Simulation summary

gas-phase dissociative ionization e⁻ + Hf(NHMe)(OMe)3 → Hf(OMe)3⁺ + NHMe + 2 e⁻
functional: ωB97M-V//ωB97X-D3(BJ)
remark: not checked against measurements
thermochemical threshold energy at 0 K: 10.12 eV

the reaction SiH2Cl2* → SiHCl2* + H* on Si-terminated CoSi2(111) precovered with 6.3 CH2CHCH2 per nm², 1.12 nm² cell
functional: harmonic transition-state theory on r2SCAN+rVV10//rev-vdW-DF2
remark: the same calculation in rev-vdW-DF2 missed its lab check on clean surfaces' barriers; the surface itself rearranges; an adsorbed state may be short-lived; the search may have missed a lower arrangement of the layer; the barrier may be too low, as DFT didn't follow the whole path; a lower path may have been missed
log10 of the backward rate constant in s⁻¹ (300 °C, per site at unit coverages): 2.2

methylated amorphous SiO2 (a model of SiOCH), with 2.8 Si-CH3 and 1.4 OH per nm², reaction O-H* + Ru(EtCp)2 → O-Ru(EtCp)* + EtCpH (Ru(EtCp)2 = bis(ethylcyclopentadienyl)ruthenium) at a full inhibitor layer of acetic acid (bound by AcOH + OH* → C2H3O2* + H2O; 0.7 per nm²), 1.45 nm² cell
functional: r2SCAN+rVV10
remark: one patch of a glass that a learned potential made; the slab may have a lower form
Bader charge of the reacting O atom at the transition state: -1.45 e
Bader charge of the reacting H atom at the transition state: 0.43 e
Bader charge of the reacting Ru atom at the transition state: 0.80 e
Bader charge of the reacting C atom at the transition state: -0.19 e

SiN* → N* + Si* on Ni/Si-terminated NiSi(111)
functional: r2SCAN+rVV10//rev-vdW-DF2
remark: not checked against measurements
reaction energy (each species adsorbed separately): -0.36 eV

PbZrO₃ (perovskite), relaxed to zero stress, R3c symmetry
functional: r2SCAN+rVV10
remark: not checked against measurements
share of O in the valence band edge: 0.70
share of Pb in the valence band edge: 0.29
share of Pb in the conduction band edge: 0.64
share of O in the conduction band edge: 0.29
share of Zr in the conduction band edge: 0.07

CH₃C(CH₃)NH* → CH₃C(CH₃)N* + H* on Mo(111)
functional: rev-vdW-DF2
remark: not checked against measurements
reaction energy (each species adsorbed separately): -0.42 eV

isolated neutral Rh–W diatomic system, interaction energy as a fraction of the bare internuclear repulsion, lowest state identified
functional: scalar-relativistic r2SCAN
remark: not checked against measurements; lacks spin-orbit coupling, which matters here
screening function (1.1 Å apart): 0.00312
screening function (1.2 Å apart): 0.00202
screening function (1.3 Å apart): 0.00128
screening function (1.4 Å apart): 0.000765
screening function (1.5 Å apart): 0.000420
screening function (1.6 Å apart): 0.000192

Cu(hfac)2 adsorbed on Al-terminated θ-CuAl2(001) precovered with 0.5 hfac per nm², 1.83 nm² cell, hfac: hexafluoroacetylacetonate
functional: optB88-vdW//rev-vdW-DF2
remark: the same calculation in rev-vdW-DF2 missed its lab check on clean surfaces; an adsorbed state may be short-lived; it may split as it lands
adsorption energy (negative if bound): -6.28 eV
change in adsorption energy from the clean surface (positive if weaker): 0.31 eV

Ga₂O₃ in the amorphous state, Ga atom (bonded to 4 O at 1.79 to 1.91 Å), pristine, quenched model 1
functional: r2SCAN with semicore states
remark: such values missed their lab check; a learned potential made the glass
quadrupole coupling C_Q of ⁷¹Ga: 22.8 MHz

c-boron monoarsenide, Cl at the As position (ClAs), 1×10^20 uncharged defects per cm³, each with 2 unpaired electrons
functional: PBEsol (partly with r2SCAN force constants) + T-matrix and Boltzmann transport
remark: the same calculation in r2SCAN missed its lab check; leaves out scattering by the defect's spin or reorientation; from a small supercell, whose images affect the defect strongly
mean phonon-defect scattering rate from the mass change alone (1.5 THz): 0.066 ns⁻¹
mean phonon-defect scattering rate from the mass change alone (2 THz): 0.21 ns⁻¹
mean phonon-defect scattering rate from the mass change alone (3 THz): 1.2 ns⁻¹
mean phonon-defect scattering rate from the mass change alone (4 THz): 5.2 ns⁻¹
mean phonon-defect scattering rate from the mass change alone (6 THz): 36 ns⁻¹
mean phonon-defect scattering rate from the mass change alone (8 THz): 42 ns⁻¹

isolated neutral Ca–Hg diatomic system, lowest electronic state found, classical scattering, repulsive part of the potential, vs. center-of-mass energy
functional: scalar-relativistic LDA
remark: not checked against measurements
momentum-transfer cross section (at 100 eV): 4.60 Å²
momentum-transfer cross section (at 300 eV): 2.83 Å²
momentum-transfer cross section (at 1000 eV): 1.56 Å²
momentum-transfer cross section (at 3000 eV): 0.820 Å²

cleavage of chlorine from surface-bound SiCl₂CH₃, with SiClCH₃ and Cl both staying adsorbed, on NbSi₂(101̄2) terminated by silicon
functional: rev-vdW-DF2
Si-Cl distance in the transition state (breaking bond): 2.46 Å
magnitude of the transition state's imaginary frequency (rigid slab): 54 cm-1
net Bader charge on the adsorbate in the transition state: -0.57 e
zero-point correction to the forward barrier: -0.03 eV